optB88-vdW//rev-vdW-DF2 run on reaction Ta(NH)* → TaN* + H* on N-terminated ε-TaN(10-11) (remark: the same calculation in rev-vdW-DF2 missed its lab check) finished: activation energy (E_a) relative to the adsorbed reactant state = 0.97 eV
r2SCAN+rVV10 + harmonic transition-state theory on rescaled r2SCAN geometries and vibrations run on cubic ZrN (No. 225), Clᵢ diffusion, in its equilibrium configuration Cl kicks out a host N atom and occupies its site (remark: not checked against measurements; the small cell strains the interstitial, raising its energy; the small cell strains the saddle, raising its energy; most of the impurity would be trapped at vacancies, so a measured diffusivity would be lower) finished: log₁₀ D (D in m²/s) at 100 °C = -37.6, log₁₀ D (D in m²/s) at 400 °C = -24.0, log₁₀ D (D in m²/s) at 800 °C = -17.7, effective activation energy of diffusivity, −k_B d(ln D)/d(1/T), at 400 °C = 2.25 eV, log₁₀ of the diffusivity prefactor in m²/s at 400 °C = -7.1
ωB97M-V//PBE0-D3(BJ) run on gas-phase reaction Ta(nBu)Cl4 → TaHCl4 + C4H8, C4H8: 1-butene (remark: not checked against measurements; the saddle lies below the separated products) finished: Δ‡H at 298 K (one step) = 83.2 kJ mol⁻¹, single-step Gibbs free energy barrier at 298 K and 1 bar = 87 kJ mol⁻¹, single-step Gibbs free energy barrier at 500 K and 1 bar = 88 kJ mol⁻¹, single-step Gibbs free energy barrier at 700 K and 1 bar = 89 kJ mol⁻¹
r2SCAN+rVV10 run on CF₂ on Ru(0001) with one hcp-hollow O per four surface Ru atoms in a (2×2) arrangement, coverage 0.99 × 10¹⁴ cm⁻², molecular state (remark: not checked against measurements; a lower site may have been missed; at best metastable, as a reacted form is lower in r2SCAN+rVV10) finished: electronic adsorption energy ΔE_ads, exothermic negative = -2.83 eV
r2SCAN+rVV10 run on aniline adsorbed on TiN(111), with a full layer of O in the places of the next N, and H on one O in three, coverage 1.08 × 10¹⁴ cm⁻², molecular state (remark: not checked against measurements; an idealized termination) finished: electronic adsorption energy ΔE_ads, exothermic negative = -0.91 eV
B2GP-PLYP-D3(BJ)//ωB97X-D3(BJ) run on gas-phase dissociative ionization e⁻ + nacnac → CH3NC(CH3)CHC(CH3)NCH2⁺ + H + 2 e⁻, parent molecule: the neutral radical of the N,N'-dimethyl-2,4-pentanediiminato ligand (remark: not checked against measurements; spin-contaminated) finished: thermochemical reaction threshold ΔE(0 K) = 9.40 eV
r²SCAN run on wurtzite ZnO (P63mc), interstitial N, charge 0, Cs symmetry, local vibrational mode: the highest of 3, mainly a stretch of O-N (remark: its lab check passed, but had no case like this) finished: isotopic shift in harmonic frequency on replacing the defect's ¹⁴N with ¹⁵N = -20.3 cm^-1, harmonic isotopic shift on replacing ¹⁶O with ¹⁸O at a site 1.37 Å from the defect's N = -27.5 cm^-1
ωB97M-V//PBE0-D3(BJ) run on gas-phase reaction B(allyl)Cl2 → BCl2 + allyl (remark: not checked against measurements) finished: BDE at 298 K = 378.8 kJ mol⁻¹, ΔG_r at 298 K and 1 bar = 330 kJ mol⁻¹, ΔG_r at 500 K and 1 bar = 295 kJ mol⁻¹, ΔG_r at 700 K and 1 bar = 260 kJ mol⁻¹
HSE06 ΔSCF on r2SCAN+rVV10 geometries run on β-Si₃N₄(0001) (6.0 NH₂/nm², 6.0 NH/nm²), Xe atom (no bond to the surface) of reacted XeF2 (split into Xe (with no bond to the surface), F (with no bond to the surface) and F (on Si)), adsorption density 0.67 nm⁻² (remark: its lab check passed, but had no case like this; other products may be lower) finished: Xe 3d5/2 core-electron binding energy (CEBE) from the adsorbate-free substrate's vacuum level on a scale anchored to one measured line = 674.24 eV
HSE06-D3(BJ)//r2SCAN+rVV10 run on OH-terminated α-cristobalite SiO₂(101), 4.9 single SiOH/nm², reaction O-H* + SiH2I2 → O-SiH2I* + HI (first ligand exchange), slab model with a 1.63 nm² lateral cell (remark: not checked against measurements) finished: pre-reaction adsorption energy, negative when bound = -0.67 eV, reaction energy with both reactants and products at infinite separation = -0.41 eV, reaction energy ΔE, separated reactants → separated products, at the most favorable site found = -0.48 eV, reaction energy to the adsorbed product state, referenced to the separated reactants, before desorption = -0.76 eV, energy required to desorb the gaseous product = 0.35 eV
B3LYP-D4/C-PCM run on third transition state (TS3) in the mechanism by which HCl breaks the Ga–Sb bond of Ga(OH)₂(H₂O)-SbH₂ (a cluster representing GaSb) in water, 3 further explicit waters, etchant at 1 mol/L, its parts already together, a path on which the metal first binds the new group; at this point: Ga-O forms and Ga-Sb breaks finished: Ga(central)–Sb(leaving) bond length = 2.703 Å, absolute value of the imaginary frequency = 74 cm^-1, incipient Ga–O bond length = 2.883 Å, angle between the forming bond and the leaving-group bond = 165 °
r2SCAN-D4//ωB97X-D3(BJ) run on gas-phase ion-pair formation e⁻ + Ga(iPr)3 → Ga(iPr)2⁺ + iPr⁻ + e⁻ (remark: not checked against measurements) finished: thermochemical reaction threshold ΔE(0 K) = 8.59 eV
r2SCAN+rVV10 run on wurtzite GaN with Ca on 8.33% of the cation sites and Zr on 8.33% of the cation sites, (0001) film at -2% biaxial strain, one quasi-random Ga40Ca4Zr4N48 cell (remark: not checked against measurements) finished: longitudinal acoustic velocity along c (open circuit) = 7.61 km/s
PBEsol (partly with r2SCAN force constants) + T-matrix and Boltzmann transport run on alpha-Al₂O₃, As-on-O substitution, defect charge +5, off-center As resembling an interstitial next to a vacancy, scattering by free carriers excluded, 1e20 defects per cm³ (remark: the same calculation in r2SCAN missed its lab check on dopants that give free carriers; the defect's scattering is probably a little low; rough, as an atom is too loosely held to be harmonic) finished: κ_lat perpendicular to c at room temperature = 19.3 W/mK, phonon thermal conductivity parallel to the c-axis at room temperature = 18.2 W/mK
optB88-vdW//rev-vdW-DF2 run on H₂O on Si-terminated HfSi(210) (b < c < a setting) (remark: the same calculation in rev-vdW-DF2 missed its lab check) finished: adsorbate binding energy (negative = attractive) = -0.98 eV
ωB97X-D3(BJ) run on gaseous ZrF4(PH3), name: tetrafluoro(phosphine)zirconium finished: net atomic charge of zirconium in the Hirshfeld scheme = 0.87 e, net charge on each F atom from Hirshfeld population analysis = -0.28 e, sum of Hirshfeld atomic charges over the phosphine ligand = 0.25 e
HSE run on an N vacancy near the interface of Si3N4 on the polar faces of Al0.25Ga0.75N, 4.0 Å into the amorphous Si3N4 from interface 2, the N face, (000-1), of Al0.25Ga0.75N against Si3N4, at a site bonded to 3 Si (remark: one site in one model; shallow levels aren't counted; the defect moves or rebonds away from this site) finished: q(E_F = E_VBM), Al₀.₂₅Ga₀.₇₅N = 3 e, favored charge state under n-type-limit conditions, E_F = E_C of Al₀.₂₅Ga₀.₇₅N = -1 e
HSE run on adatom of O on free-standing monolayer MoS2 (2H) under 2% biaxial compression (remark: such sites, shapes and spins missed their lab check) finished: perpendicular height of the O atom above the sheet's outermost atomic plane for q = -1 = 1.46 Å, Bader (QTAIM) charge of the O atom, q = -1 = -1.27 e
rev-vdW-DF2 run on Sb in place of one Ir atom 3.5 Å below the Si-terminated IrSi(011) surface, axes b < a < c (remark: a whole plane shifted sideways, so it may depend on the slab's size; metastable, as a structure with a displaced host atom lies lower) finished: vertical position of Sb above the clean surface's outermost atoms = -3.33 Å, distance of Sb from the ideal lattice position = 0.23 Å, shortest Sb–Si distance = 2.68 Å, shortest Sb–Ir distance = 2.71 Å, Bader effective charge of Sb = 0.43 e, maximum host-atom displacement = 0.59 Å
rev-vdW-DF2 run on O₂(ads) → 2 O(ads) on acac-covered Ir(111) (1.9 ligands nm⁻²), 1.61 nm² cell, acac: acetylacetonate (remark: this method missed its lab check on clean surfaces' barriers; the barrier may be too high, as the path starts above the reactants' lowest state) finished: reverse reaction barrier with respect to separately adsorbed products = 2.44 eV
transition-state theory on rev-vdW-DF2//r2SCAN+rVV10 run on hydroxylated monoclinic ZrO₂(1̄11) with 4.5 bridging OH nm⁻², reaction RuCp2 → Ru(C5H5)* + C5H5* (RuCp2 = bis(cyclopentadienyl)ruthenium), 1.33 nm² supercell, gas pressure 10 Pa (remark: this method missed its lab check on sticking probabilities; the product can fall back, so it assumes a further step that takes 1 s; the saddle may be that of another motion; with estimated vibrations) finished: log10(net TOF / s⁻¹) at 150 °C, without competing reactions = -21.3, log10(net TOF / s⁻¹) at 250 °C, without competing reactions = -19.7, log10(net TOF / s⁻¹) at 350 °C, without competing reactions = -18.5, log10(net TOF / s⁻¹) at 450 °C, without competing reactions = -17.7
ωB97X-D3(BJ) run on gaseous TiF4(CO)⁻, doublet, anion of: carbonyltetrafluorotitanium finished: shortest central atom–ligand distance d(Ti–F) = 1.872 Å, longest Ti–F distance from the central atom to a ligand = 1.888 Å, Ti–C interatomic distance = 2.745 Å, minimum C-Ti-F angle = 74 °, largest carbon–titanium–fluorine bond angle = 172 °, narrowest F–Ti–F angle = 100 °
B2GP-PLYP-D3(BJ)//ωB97X-D3(BJ) run on gaseous Rh(CNMe)⁺, triplet, cation of: (methyl isocyanide)rhodium (remark: the singlet is spin-contaminated, so the true gap is probably about twice this) finished: electronic energy difference (singlet minus triplet) = 0.30 eV
B3LYP-D4/C-PCM run on the second transition state in the aqueous cleavage of the Si-N bond of SiH(OH)2-NHSiH3 (a cluster model of silicon nitride) by HF2⁻, 3 further explicit waters, etchant at 1 mol/L, associative path; at this point: 2 H transfers finished: Si(central)–N(leaving) bond length = 1.828 Å, absolute value of the imaginary frequency = 852 cm^-1